DFT results

Task: estimate the r2SCAN result for an O atom (bonded to 1 In and 2 Ga; 3.86 Å from the defect) at an O vacancy holding two H (charge +2; as one H on metal and a hydroxyl; the missing O was bonded to 3 In and 1 Zn; nearest metals In at 1.8 Å, Zn at 2.0 Å, In at 2.4 Å, In at 2.6 Å and Ga at 3.5 Å) in glassy InGaZnO₄ (remark: not checked against measurements; a learned potential made the glass; includes a lasting rearrangement of the glass; without the cell's charged background, about 0.2 eV higher per unit of positive charge; with the core hole its sign may differ).
Answer: initial-state O 1s binding-energy shift (relative to its element's mean in the defect-free film) -0.02 eV and initial-state O 1s binding-energy shift (relative to the same atom without the defect) 0.11 eV